Q: What does HSE06 give for InAlGaP3 (Cm) (remark: doubtful: it includes the strain energy of another functional's geometry)?
A: The energy of mixing from InGa2P3 and InAl2P3 in the C2/m structure is -2.061 meV/atom.